Simulation summary

1. Sn2TeSe6 (P-31m, trigonal): DFT-LDA (remark: doubtful: it includes the strain energy of another functional's geometry) formation energy -0.2 eV per atom
2. Cr2BiTe6 (P-31m, trigonal): r²SCAN+rVV10 formation energy -0.3 eV per atom
3. LaLuH2O2S2 (Pm, monoclinic): HSE formation energy -2.2 eV per atom
4. Ni2Mo2Si3Ge (P4mm, tetragonal): HSE formation energy -0.1 eV per atom
5. ZrIrSi (P-62m, hexagonal): MS2 (remark: doubtful: it includes the strain energy of another functional's geometry) formation energy -1.0 eV per atom
6. TaRuCu3Pt (Cm, monoclinic), Cm atomic arrangement with 42% mixed pairs: MS-PBEl (remark: doubtful: it includes the strain energy of another functional's geometry) formation energy -0.1 eV per atom
7. UPd2Al3 (P6/mmm, hexagonal): r²SCAN (remark: not the ground state) formation energy -0.7 eV per atom
8. AuPd2CoSn2 (P3m1, trigonal): HSE formation energy -0.2 eV per atom